Calculated properties

Calculations on an isolated [001] nanowire with a diameter of 0.84 nm, made of rhodium silicide [#62] (wire stoichiometry Rh13Si13, 26 atoms in the 1D unit cell) with PBEsol on rescaled r2SCAN geometries (remark: not checked against measurements; partly reconstructed from the ideal cut) yield a formation energy per atom relative to the parent bulk crystal at 0 K of 0.932 eV per atom and a (E − E_bulk)/A at 0 K (A the nominal surface area) of 2.32 J m-2.

Calculations on an isolated [110] nanowire with a diameter of 0.76 nm, made of platinum dialuminide [#225] (wire stoichiometry Al7Pt4, 11 atoms in the 1D unit cell) with r2SCAN (remark: not checked against measurements; magnetic here, unlike the bulk, perhaps spuriously) yield an E − E_bulk per atom (0 K, μ of excess atoms set to that of metallic Pt) of 0.793 eV per atom and a surface energy per nominal area at 0 K (excess atoms referenced to Pt metal) of 1.41 J m-2.

With RPBE on rescaled r2SCAN geometries, we obtain for an isolated [100] nanowire with a diameter of 0.47 nm, made of Os2Al3 [#139] (wire stoichiometry Al2Os2, 4 atoms in the 1D unit cell) (remark: not checked against measurements; the relaxation wasn't fully converged) an E − E_bulk per atom (0 K, μ of excess atoms set to that of metallic Os) of 1.937 eV per atom and a surface energy per nominal area at 0 K (excess atoms referenced to Os metal) of 2.62 J m-2.

With RPBE on rescaled r2SCAN geometries, we obtain for an isolated [0001] nanowire with a diameter of 0.65 nm, made of tantalum disilicide [#180] (wire stoichiometry Ta5Si10, 15 atoms in the 1D unit cell) (remark: not checked against measurements; partly reconstructed from the ideal cut) a formation energy per atom relative to the parent bulk crystal at 0 K of 0.957 eV per atom and a (E − E_bulk)/A at 0 K (A the nominal surface area) of 1.69 J m-2.

Calculations on an isolated 1.8 nm thick (10-10) slab of Ni2Al3 [#164] (16-atomic-layer slab with two Al-terminated surfaces) with PBEsol on rescaled r2SCAN geometries (remark: not checked against measurements) yield an E − E_bulk per atom (0 K, μ of excess atoms set to that of metallic Al) of 0.152 eV per atom and a surface energy per nominal area at 0 K (excess atoms referenced to Al metal) of 1.62 J m-2.